HSE06 predicts that BeI₃Rb in C2/m has a minimum nearest-neighbour distance of 2.378 Å.
r²SCAN predicts that Ga₂MgRu in P2₁/c has a minimum nearest-neighbour distance of 2.462 Å.
r²SCAN gives Y5TeSe5 in C2/m a minimum nearest-neighbour distance of 2.823 Å.
HSE06 gives As₄BGa₂In in Cm a minimum nearest-neighbour distance of 2.072 Å.
PBEsol gives In2AlSb3 in Cm a minimum nearest-neighbour distance of 2.816 Å.
HSE06 predicts that ThZrTiO6 in Cm has a minimum nearest-neighbour distance of 1.845 Å.
PBEsol predicts that AgCuSnTe₃ in P2₁/m has a minimum nearest-neighbour distance of 2.511 Å.
r²SCAN predicts that Mo₁₀W in C2/m has a minimum nearest-neighbour distance of 2.728 Å.
r²SCAN predicts that Ca₈Ga₂Si in C2/m has a minimum nearest-neighbour distance of 3.048 Å.
PBEsol gives Mn3Co2 in C2/c a minimum nearest-neighbour distance of 2.375 Å.
HSE06 predicts that Bi₂O₇Si₂ in C2/m has a minimum nearest-neighbour distance of 1.623 Å.
r²SCAN gives Ba₃Pd₂Zn₄ in C2/m a minimum nearest-neighbour distance of 2.580 Å.
r²SCAN predicts that Cu₆GeZn₅ in P2/m has a minimum nearest-neighbour distance of 2.549 Å.
HSE06 predicts that Bi₂CaO₄ in C2/m has a minimum nearest-neighbour distance of 2.116 Å.
HSE06 gives Cd₂ORb₂Se₂ in C2/m a minimum nearest-neighbour distance of 2.111 Å.
PBEsol predicts that PrAsO4 in I41/a (remark: doubtful) has a minimum nearest-neighbour distance of 1.710 Å.
HSE06 predicts that Ag₂Cr₂MnS₆ in C2/m has a minimum nearest-neighbour distance of 2.360 Å.
PBEsol gives Co₄GaY₄ in C2/m a minimum nearest-neighbour distance of 2.247 Å.
r²SCAN gives Sc4STe5 in C2/m a minimum nearest-neighbour distance of 2.776 Å.
r²SCAN predicts that Ca₆FO₅ in C2/m has a minimum nearest-neighbour distance of 2.316 Å.
HSE06 gives HgSeTe₄Zn₄ in Cm a minimum nearest-neighbour distance of 2.491 Å.
r²SCAN predicts that La2I5 in P21/m has a minimum nearest-neighbour distance of 3.218 Å.
r²SCAN predicts that Co₃Pd₂Pt in C2/m has a minimum nearest-neighbour distance of 2.542 Å.
PBEsol gives Pt₃SSe₃Te₂ in Cm a minimum nearest-neighbour distance of 2.384 Å.
PBEsol gives Co₅Ir in Cm a minimum nearest-neighbour distance of 2.415 Å.
r²SCAN predicts that FK₂N₂ in C2/m has a minimum nearest-neighbour distance of 1.166 Å.
r²SCAN predicts that As₄MoV in Cm has a minimum nearest-neighbour distance of 2.456 Å.
r²SCAN predicts that CoNi4Al5 in C2/m has a minimum nearest-neighbour distance of 2.439 Å.
r²SCAN gives Br₂Cs₂I₄Nb in C2/m a minimum nearest-neighbour distance of 2.541 Å.
HSE06 predicts that AgO₂Rb in C2/c has a minimum nearest-neighbour distance of 1.986 Å.
r²SCAN predicts that Ba₃Ge₄Pd₂ in C2/m has a minimum nearest-neighbour distance of 2.478 Å.
HSE06 predicts that Al₂Ga₂InSb₅ in Cm has a minimum nearest-neighbour distance of 2.657 Å.